As2 Ba8 Mn2 O7 (R-3m) by DFT (r2SCAN) → site magnetic moment (max.) 3.88 μB, net magnetization 0.00 T, unsigned degree of spin polarisation at EF 0.0 %, ferromagnetic stabilization energy relative to the lowest competing magnetic order -347 meV per magnetic atom